DFT results

compound	symmetry	case	functional	V/N [Å3/atom]
CuGe7As8Te20	P1, #1	-	r²SCAN+rVV10	27.1
Pt8U	I4/mmm, #139	-	r²SCAN+rVV10	16.1
Be2Ge2AsP3	C2	-	r²SCAN	18.0
Ni2Te4Br	R-3m, #166	-	r²SCAN+rVV10	23.5
TiAlSi	Cmcm	no spin	r²SCAN	14.9
Ge13Sb13Te32	P1, #1	-	r²SCAN+rVV10	31.1
Ti8C3N2	C2/m	-	r²SCAN	12.0
Sc4SeS4	I4/m, #87	-	r²SCAN	19.9
Ag2HgSiSe2S2	C2	-	r²SCAN+rVV10	23.3
Ga3Fe13	Amm2, #38	-	r²SCAN	12.1
In2Mg5Sr	Immm, #71	-	r²SCAN+rVV10	26.4
TcSc16Bi15O48	P1, #1	-	r²SCAN	13.7
Sn3CuSr2	Cm, #8	-	r²SCAN	27.8
Ga2Re	P6222, #180	no spin	r²SCAN	14.4
Sr2Ca2Mg	I4/mmm	-	r²SCAN+rVV10	42.9
Ga12MgY4	Im-3m, #229	-	r²SCAN+rVV10	19.2